Computed values

beta-gallium(III) oxide, Li$_{Ga}$–Si$_{Ga}$, charge -1, on the Ga site with 4 O at 1.84 to 1.87 Å and the Ga site with 6 O at 1.94 to 2.07 Å, atom: Li with 6 O at 2.00 to 2.25 Å, part of the defect; HSE06 ΔSCF on r2SCAN geometries (remark: such values missed their lab check, which had only other elements); Li 1s core-level shift with respect to Li_Ga in the -2 charge state 0.55 eV
wurtzite gallium(III) nitride (space group P6$_{3}$mc), B$_{Ga}$–Li$_{Ga}$, charge -2, atom: Li with 4 N at 2.01 to 2.14 Å, part of the defect; r2SCAN ΔSCF (remark: such values missed their lab check, which had only other elements); Li 1s core-level shift with respect to Li_Ga in the -2 charge state 0.26 eV; initial-state component of the Li 1s XPS chemical shift, referenced to lithium substituting for gallium in the -2 charge state 0.24 eV; Li 1s XPS shift due to final-state effects (referenced to lithium substituting for gallium in the -2 charge state) 0.02 eV